clean Co(0001), H2 adsorbed on a full inhibitor layer of acetic acid (bound by AcOH → C2H3O2* + ½ H2; 6.8 per nm²), simulation cell cross-section 1.47 nm² by r2SCAN+rVV10 (remark: includes a rearrangement of the surface) => change in the cell's dipole moment on adsorption (positive if its positive end points outward) -0.03 e Å, change in work function on adsorption 0.03 eV, zero-point correction to the adsorption energy 0.16 eV, harmonic entropy of adsorption (250 °C, 1 bar) -121 J/(mol K)
clean Cu(100), (cyclopentadienyl)tris(dimethylamido)hafnium adsorbed, simulation cell cross-section 1.01 nm² by r2SCAN+rVV10 (remark: crowded by its periodic images; the adsorbed molecule has a nearly broken bond) => change in the cell's dipole moment on adsorption (positive if its positive end points outward) 0.81 e Å, change in work function on adsorption -1.51 eV, zero-point correction to the adsorption energy -0.08 eV, harmonic entropy of adsorption (250 °C, 1 bar) -218 J/(mol K)
amorphous HfO₂ slab with a coverage of 6.7 OH nm⁻², holding the Ru(dmbd)(CO)₂ fragment left when Ru(dmbd)(CO)₃ loses CO, H2 adsorbed, simulation cell cross-section 1.19 nm² by r2SCAN+rVV10 (remark: one patch of a glass that a learned potential made; the precursor's own reaction is doubtful) => change in the cell's dipole moment on adsorption (positive if its positive end points outward) 0.02 e Å, zero-point correction to the adsorption energy 0.08 eV, harmonic entropy of adsorption (250 °C, 1 bar) -88 J/(mol K)
amorphous Si₃N₄, surface groups: 4.3 NH₂/nm² + 4.3 NH/nm², bis(cyclopentadienyl)nickel adsorbed, simulation cell cross-section 1.16 nm² by r2SCAN+rVV10 (remark: one patch of a glass that a learned potential made; the slab has a lower form) => change in the cell's dipole moment on adsorption (positive if its positive end points outward) 0.06 e Å, zero-point correction to the adsorption energy 0.03 eV, harmonic entropy of adsorption (250 °C, 1 bar) -160 J/(mol K)
(0001) facet of hexagonal La₂O₃ bearing 10.0 hydroxyl (OH) groups per square nanometer, MoOCl4 adsorbed, simulation cell cross-section 1.20 nm² by r2SCAN+rVV10 (remark: includes a surface proton's move; the adsorbed molecule has a nearly broken bond; the slab has a lower form; the surface has many forms, and lower ones may exist) => change in the cell's dipole moment on adsorption (positive if its positive end points outward) -1.38 e Å, zero-point correction to the adsorption energy 0.07 eV
pristine C54-TiSi₂(001), dimethylbis(methylcyclopentadienyl)hafnium adsorbed, simulation cell cross-section 1.57 nm² by r2SCAN+rVV10 (remark: includes a rearrangement of the surface; the slab has a lower form) => change in the cell's dipole moment on adsorption (positive if its positive end points outward) 0.85 e Å, change in work function on adsorption -0.99 eV, zero-point correction to the adsorption energy 0.01 eV, harmonic entropy of adsorption (250 °C, 1 bar) -199 J/(mol K)
clean Mo(110), H2O adsorbed on a full inhibitor layer of pyridine (bound by pyridine → C5H4N* + ½ H2; 4.6 per nm²), simulation cell cross-section 1.54 nm² by r2SCAN+rVV10 => change in the cell's dipole moment on adsorption (positive if its positive end points outward) -0.20 e Å, change in work function on adsorption 0.24 eV, zero-point correction to the adsorption energy 0.06 eV
amorphous WO3 with 4.1 OH per nm² (a model of tungsten's native oxide), carrying the product of O-H* + Ru(EtCp)(NC4H4) → O-Ru(EtCp)* + pyrrole, H2 adsorbed, simulation cell cross-section 1.46 nm² by r2SCAN+rVV10 (remark: includes a rearrangement of the surface; one patch of a glass that a learned potential made; the reference surface relaxed to a lower form) => change in the cell's dipole moment on adsorption (positive if its positive end points outward) 0.18 e Å, zero-point correction to the adsorption energy 0.15 eV, harmonic entropy of adsorption (250 °C, 1 bar) -120 J/(mol K)
O-bound bis(tert-butylimido)(dimethylamido)molybdenum fragment from the reaction of Mo(NtBu)2(NMe2)2 with surface O-H (byproduct HNMe2) on amorphous Ta₂O₅ having 4.7 OH per nm², H2 adsorbed, simulation cell cross-section 1.27 nm² by r2SCAN+rVV10 (remark: one patch of a glass that a learned potential made; the reference surface relaxed to a lower form; the slab has a lower form) => change in the cell's dipole moment on adsorption (positive if its positive end points outward) 0.00 e Å, zero-point correction to the adsorption energy 0.05 eV, harmonic entropy of adsorption (250 °C, 1 bar) -72 J/(mol K)
distorted cubic TaN(100), bare, (2,4-dimethylpentadienyl)(ethylcyclopentadienyl)ruthenium adsorbed, simulation cell cross-section 1.54 nm² by r2SCAN+rVV10 (remark: crowded by its periodic images; its electronic state is in doubt; the adsorbed molecule has a nearly broken bond; the ideal slab's distortion is peculiar to this cell) => change in the cell's dipole moment on adsorption (positive if its positive end points outward) 0.15 e Å, change in work function on adsorption -0.15 eV, zero-point correction to the adsorption energy -0.15 eV, harmonic entropy of adsorption (250 °C, 1 bar) -234 J/(mol K)
bare W(110), H2 adsorbed on a full inhibitor layer of C6H6 (bound by C6H6 → C6H5* + ½ H2; 2.7 per nm²), 1.48 nm² cell by r2SCAN+rVV10 => change in the cell's dipole moment on adsorption (positive if its positive end points outward) 0.00 e Å, change in work function on adsorption 0.00 eV, zero-point correction to the adsorption energy 0.06 eV, harmonic entropy of adsorption (250 °C, 1 bar) -77 J/(mol K)
bare NiSi(010), in the setting Pnma, whose b is the shortest axis, tetrakis(dimethylamido)hafnium adsorbed, 1.13 nm² cell by r2SCAN+rVV10 (remark: crowded by its periodic images; the slab has a lower form) => change in the cell's dipole moment on adsorption (positive if its positive end points outward) 0.93 e Å, change in work function on adsorption -1.49 eV, zero-point correction to the adsorption energy 0.21 eV, harmonic entropy of adsorption (250 °C, 1 bar) -318 J/(mol K)